First-principles data

r2SCAN meta-GGA run on CaMnO2Cl (C2/m, monoclinic) finished: atomic volume = 16 Å³/atom
r2SCAN+rVV10 run on ZnInAsTe (Pmn21) finished: atomic volume = 28 Å³/atom
r2SCAN meta-GGA run on Ba2InO3I (P4/nmm, tetragonal) finished: atomic volume = 22 Å³/atom
r2SCAN+rVV10 run on Cs3PdF5 (P4/mbm, tetragonal) finished: atomic volume = 22 Å³/atom